hybrid DFT (HSE06) run on WMoIrCo (Pmmm), (001) plane strained biaxially by +2.4% finished: calculated electronic band gap = 0.00 eV
DFT (PBEsol) run on Nb2Al (P63/mmc) finished: density of states within about 0.2 eV of the Fermi energy = 0.740 states/eV per atom, direction-averaged Drude plasma frequency = 3.904 eV, basal-plane Drude plasma energy ħω_p = 3.771 eV, Drude plasma energy ħω_p along the c axis = 4.159 eV, ρ0λ averaged over transport directions = 11.69 10⁻¹⁶ Ω m², basal-plane resistivity scaling figure of merit (ρ0λ) = 11.49 10⁻¹⁶ Ω m²
HSE06+BSE run on HfSnO4 (C2/c) finished: index of refraction n at a wavelength of 589 nm accounting for electron-hole attraction = 2.197
HISS run on BaZnIn3 (I4mm) finished: density of states within about 0.2 eV of the Fermi energy = 0.259 states/eV per atom
revTPSS run on Re4CoNiSn6 (Immm) (remark: doubtful: it includes the strain energy of another functional's geometry) finished: ΔHf = 0.15 eV atom⁻¹
vdW-DF-C09 run on RbTaF6 (Fm-3m) (remark: doubtful) finished: average electron effective mass = 7.74 m_0
PET-MAD-S 1.6 (machine-learned potential) run on AgIn3P2Te2 (P-4m2) finished: bulk modulus = 52 GPa
HSEsol run on Cd3SnTe4 (R-3m) finished: calculated electronic band gap = 0.00 eV